{"compound": "ZrPtGe(001) deposited on Ag2ZnSiS4(010)", "method": "r²SCAN+rVV10", "remark": "this method failed a lab check: work of separation", "work per unit area to separate the interface into two free surfaces [J m⁻²]": 1.45}
{"compound": "Pt(111)/PbF2(111)", "method": "r²SCAN+rVV10", "remark": "this method failed a lab check: a work of adhesion's change between two substrates", "reversible work per unit area to separate the interface into two free surfaces [J m⁻²]": 0.820, "effective work of adhesion min(W_sep, 2γ_metal) [J m⁻²]": 0.821, "Young's contact angle [deg]": 128}
{"compound": "RuAl(110)/YF3(111)", "method": "r²SCAN+rVV10", "remark": "this method failed a lab check: a work of adhesion's change between two substrates", "reversible work per unit area to separate the interface into two free surfaces [J m⁻²]": 0.700, "effective work of adhesion min(W_sep, 2γ_metal) [J m⁻²]": 0.703, "Young's contact angle [deg]": 138}
{"compound": "HfH2(101) deposited on cubic GeTe(100)", "method": "r²SCAN+rVV10", "remark": "this method failed a lab check: work of separation", "work per unit area to separate the interface into two free surfaces [J m⁻²]": 1.49}
{"compound": "PaAs2(001) deposited on Ta(110)", "method": "r²SCAN+rVV10", "work per unit area to separate the interface into two free surfaces [J m⁻²]": 3.51, "shortest distance across the interface [Å]": 2.58, "Φ(PaAs2) − Φ(Ta) [eV]": -0.320}
{"compound": "In(101) on Sc2O3(110) (bixbyite structure)", "method": "r²SCAN+rVV10", "remark": "this method failed a lab check: a work of adhesion's change between two substrates", "reversible work per unit area to separate the interface into two free surfaces [J m⁻²]": 0.800, "effective work of adhesion min(W_sep, 2γ_metal) [J m⁻²]": 0.800, "Young's contact angle [deg]": 56.8}
{"compound": "Pm-3m SmRh(110) on Pnma NiSi(001)", "method": "r²SCAN+rVV10", "work per unit area to separate the interface into two free surfaces [J m⁻²]": 4.10, "shortest distance across the interface [Å]": 2.38, "Φ(SmRh) − Φ(NiSi) [eV]": -1.02}
{"compound": "MoP2(010) deposited on Cu(100)", "method": "r²SCAN+rVV10", "work per unit area to separate the interface into two free surfaces [J m⁻²]": 2.27, "shortest distance across the interface [Å]": 2.24, "Φ(MoP2) − Φ(Cu) [eV]": 0.292}
{"compound": "NbO(100) deposited on TaN(10-10) (P-62m), coincidence cell 2", "method": "r²SCAN+rVV10", "work per unit area to separate the interface into two free surfaces [J m⁻²]": 4.08, "shortest distance across the interface [Å]": 2.01, "Φ(NbO) − Φ(TaN) [eV]": -1.24}
{"compound": "Pnma Ru2Si(001) on Cmc21 HfGeTe4(010)", "method": "r²SCAN+rVV10", "remark": "this method failed a lab check: work of separation", "work per unit area to separate the interface into two free surfaces [J m⁻²]": 1.25}
{"compound": "Zn3P2(001) deposited on MgGeP2(001)", "method": "r²SCAN+rVV10", "work per unit area to separate the interface into two free surfaces [J m⁻²]": 1.23, "shortest distance across the interface [Å]": 2.21, "interfacial dipole [eV]": -0.884}
{"compound": "P4/nmm PrOCl(001) on I-42m Cu2CdSiTe4(001)", "method": "r²SCAN+rVV10", "work per unit area to separate the interface into two free surfaces [J m⁻²]": 0.204, "shortest distance across the interface [Å]": 3.20, "interfacial dipole [eV]": -0.179}